PBE run on TiHf2CN2 [Imm2, no. 44] finished: formation energy from the elements = -1.52 eV atom⁻¹
rSCAN run on zinc-blende ZnS [F-43m, no. 216], (111) in-plane biaxial strain of -2% finished: calculated E_gap = 2.58 eV [experiment: unstrained ZnS (zincblende, F-43m): band gap = 3.66 eV (300 K, direct)]